Computed values

compound  case  functional  remark  result
Rh_n (n = 6) on an α-cristobalite SiO₂(101) slab carrying 4.9 surface NH₂ groups/nm²  most stable cluster geometry obtained, surface reaction not included  DFT (PBEsol)  the same calculation in r2SCAN+rVV10 missed its lab check; may include a change of the surface itself; includes a change of depth between the clusters; rests on an intact structure that is metastable against reacting with the surface; the program warned about an electronic state; the surface is metastable, as it has a lower form  fragmentation energy, N → 4 + 2 atoms, both fragments adsorbed 1.26 eV
cluster of 6 Mg atoms on the 2×1-reconstructed Si(100) surface with one H adsorbed on each dimer atom  most stable cluster geometry obtained, surface reaction not included  r2SCAN+rVV10  this method missed its lab check; includes a change of depth between the clusters; a larger cell may hold a lower, longer shape; rests on an intact structure that is metastable against reacting with the surface  fragmentation energy, N → 4 + 2 atoms, both fragments adsorbed 0.69 eV; fragmentation energy, N → 3 + 3 atoms, both fragments adsorbed 0.88 eV